1. reaction CO2* → CO* + O* on Ru(0001) precovered with 5.9 CO per nm², 1.02 nm² cell: r²SCAN+rVV10//rev-vdW-DF2 (remark: the same calculation in rev-vdW-DF2 missed its lab check on clean surfaces' barriers; any barrier to entering the layer is left out) saddle-point energy with respect to the gaseous reactant -0.20 eV
2. gaseous HfCl3I, name: trichloroiodohafnium: r²SCAN-D4//ωB97X-D3(BJ) (remark: not checked against measurements; probably a little low, as the bonds to iodine come out too short) vertical electron affinity 0.75 eV, anion VDE 2.20 eV
3. an isolated pair of neutral N and Ba atoms, lowest electronic state found, relative to the separate atoms: scalar-relativistic PBE0 (remark: not checked against measurements) interatomic potential at 1.8 Å -2.435 eV
4. a-Al2O3 with 7.2 F/nm², reaction Al* + NH3(g) → Al(NH3)* at a top Al atom (originally bonded to 2 O and 2 F), 1.11 nm² cell: RPBE//r²SCAN+rVV10 (remark: not checked against measurements; a state may be metastable; one patch of a glass that a learned potential made; the surface is metastable, as it has a lower form) ligand uptake energy (negative = exothermic) -0.89 eV
5. amorphous SiO2 with 4.1 OH per nm², reaction O-H* + SiH4 → O-SiH3* + H2, 1.45 nm² cell, gas at 10 Pa: transition-state theory on optB88-vdW//r²SCAN+rVV10 (remark: not checked against measurements; one patch of a glass that a learned potential made; the slab has a lower form) lg(k_des/s⁻¹) for gaseous product desorption, T = 250 °C 12.3
6. the aqueous conversion of [MoO2(C2O4)(H2O)2] (octahedral, singlet, ligand bound by 2 carboxyl O) to [MoO2(C2HO4)(OH)(H2O)] (octahedral, singlet, ligand bound by 2 carboxyl O, protonated at carboxyl O), balanced by liquid water; ligand, in any protonation state: oxalate: ωB97M-V/SMD//B3LYP-D4 with 12 explicit outer waters and a learned potential's vibrations (remark: not checked against measurements; unsure by about 10 kJ/mol) ΔG°(25 °C) 15.0 kJ/mol
7. an adlayer of CN on Mo(110), 1.12 nm² cell: r²SCAN+rVV10//rev-vdW-DF2 adlayer energy of formation normalized per adsorbate, 0.9 adsorbates per nm², reference gases CH4, NH3 and H2 0.56 eV, adlayer energy of formation normalized per adsorbate, 1.8 adsorbates per nm², reference gases CH4, NH3 and H2 0.47 eV, adlayer energy of formation normalized per adsorbate, 2.7 adsorbates per nm², reference gases CH4, NH3 and H2 0.55 eV, adlayer energy of formation normalized per adsorbate, 3.6 adsorbates per nm², reference gases CH4, NH3 and H2 0.57 eV, adlayer energy of formation normalized per adsorbate, 4.5 adsorbates per nm², reference gases CH4, NH3 and H2 0.67 eV, adlayer energy of formation normalized per adsorbate, 5.3 adsorbates per nm², reference gases CH4, NH3 and H2 0.76 eV
8. β-Si3N4 in P63/m, interstitial H next to interstitial O, charge +1, C1 symmetry, atom: the defect's H, with 1 O as neighbours: r2SCAN highest single-atom vibrational wavenumber with all other atoms frozen 3374 1/cm, ν̃_E (intermediate-stiffness axis, all other atoms fixed) 1277 1/cm, lowest principal Einstein frequency of the atom with the rest of the lattice held fixed 523 1/cm